B2 YAl: calculated and measured properties

Lattice constant a. Experiment gives 3.754 Å (CsCl type, 298 K). Calculations give 3.602 Å with r2SCAN meta-GGA and 3.564 Å with GGA-PBEsol.